Computed values

Compound	Symmetry	Method	Result
TlMnF4·H2O	C2/c	r²SCAN+U	magnetic moment 0.00 μB/atom
Na2GdOsO6	C2/m	r²SCAN	nearest neighbours (Os–O) 1.87 Å; nearest neighbours (Gd–O) 2.26 Å; nearest neighbours (Na–O) 2.39 Å
SrCuRuO5	C2/c	HSE	calculated band gap 0.42 eV
ScTi5Ru6	Immm	r²SCAN	resistivity times mean free path along worst axis 18.5 ×10⁻¹⁶ Ω m²
Rb3NpS4	P2/c	r²SCAN+rVV10	calculated band gap 0.65 eV
NbCu2Zn	P4/mmm	r²SCAN	states at the Fermi level 0.60 per eV per atom
Ba2UPuO6	I4/m	r²SCAN+U	mean Bader basin volume (Ba) 24.5 Å³; mean Bader basin volume (U) 15.1 Å³; mean Bader basin volume (Pu) 17.7 Å³; mean Bader basin volume (O) 15.0 Å³
PaNBr	R-3m	r²SCAN+rVV10	electron density of states mass 18 m_e; effective density of conduction states at 300 K 1.9e+21 per cm³; distance to the next conduction band 0.00 eV; hole mass 4.4 m_e; hole density of states mass 20 m_e; effective density of valence states at 300 K 2.2e+21 per cm³
YbCu4Cd	F-43m	r²SCAN	elastic constant (C11) 151 GPa; elastic constant (C12) 82.6 GPa; elastic constant (C44) 45.5 GPa
CaYAsS	R3m	r²SCAN	electron effective mass 0.32 m_e
Ca2AgO2(AsO4)	Cmc21	r²SCAN+SOC	valence spin splitting 0.00 meV; conduction spin splitting 0.00 meV
CeMn2Si2	I4/mmm	r²SCAN	field gradient Vzz (Mn) -1.10 ×10²¹ V/m²; field gradient's asymmetry (Mn) 0.00; quadrupole coupling size (Mn) 8.77 MHz; highest NQR line (Mn) 2.63 MHz; field gradient Vzz (Si) 2.80 ×10²¹ V/m²; field gradient's asymmetry (Si) 0.05
YCu2O4	I41/a	r²SCAN	field gradient Vzz (Y) 1.49 ×10²¹ V/m²; field gradient's asymmetry (Y) 0.10; field gradient Vzz (Cu) -9.40 ×10²¹ V/m²; field gradient's asymmetry (Cu) 0.19; quadrupole coupling size (Cu) 50.0 MHz; highest NQR line (Cu) 25.2 MHz
NdTm3S6	P21/m	r²SCAN	mean Bader basin volume (Nd) 18.6 Å³; mean Bader basin volume (Tm) 14.4 Å³; mean Bader basin volume (S) 27.8 Å³
Ba4Hf3S10	I4/mmm	r²SCAN+rVV10	gap slope with pressure -29.4 meV/GPa; calculated gap slope with log volume 2.13 eV; calculated least direct gap slope with log volume 2.85 eV; hydrostatic bulk modulus 72.4 GPa
Nb(S2)(P2S6)	Cmce	r²SCAN+rVV10 shifted to the HSE06 gap	refractive index at 589 nm (along a) 2.64; refractive index at 589 nm (along b) 2.45; refractive index at 589 nm (along c) 2.31
CaCuMg14O16	Pmmm	r²SCAN	nearest neighbours (Cu–O) 1.95 Å; nearest neighbours (Mg–O) 2.03 Å; nearest neighbours (Ca–O) 2.13 Å
InGa2I3	I4/mmm	HSE	calculated band gap 1.43 eV
VRh2Cu	Fm-3m	r²SCAN	mean Bader basin volume (V) 9.1 Å³; mean Bader basin volume (Rh) 16.1 Å³; mean Bader basin volume (Cu) 10.6 Å³
KNbO(SeO3)2	Cmc21	r²SCAN+SOC	valence spin splitting 0.00 meV; conduction spin splitting 0.00 meV
NpB2O6	C2	r²SCAN+rVV10	sizes of spin moments (with spin-orbit coupling, Np) 0.72 μB
InGa2NpI6	R3	r²SCAN+U	mean Bader charge (In) 0.68 e; mean Bader charge (Ga) 0.58 e; mean Bader charge (Np) 1.84 e; mean Bader charge (I) -0.61 e
Sr2CaAl2Ge2	Immm	r²SCAN	permittivity at 633 nm (ε1) 13; permittivity at 633 nm (ε2) 15
LaAgAl4	C2/m	r²SCAN	nearest neighbours (Ag–Al) 2.55 Å; nearest neighbours (La–Al) 3.19 Å
Y2Co3Al9	Cmcm	r²SCAN	colour CIELAB (L*) 77; colour CIELAB (a*) 0.00; colour CIELAB (b*) -1; colour CIELAB (C*) 1
NaPd2PtSi2	Imm2	r²SCAN	nearest neighbours (Pd–Si) 2.39 Å; nearest neighbours (Pt–Si) 2.44 Å; nearest neighbours (Na–Pd) 3.06 Å; nearest neighbours (Na–Si) 3.06 Å
Tl4S3	P21/c	r²SCAN+rVV10	mean Bader basin volume (Tl) 27.4 Å³; mean Bader basin volume (S) 28.1 Å³
Er3CoGaS7	P63	r²SCAN	Curie Weiss temperature without 4f moments 57 K
Cu5Au4Zn2	P2/m	r²SCAN	mean interband ε2 from 800 to 2500 nm 43
Zr4FeCoP2	Pm	r²SCAN	states at the Fermi level 0.54 per eV per atom
CaZrTi2O7	P-1	r²SCAN	volume 11.5 Å³/atom
ScTaAl4	F-43m	r²SCAN	formation energy -0.40 eV/atom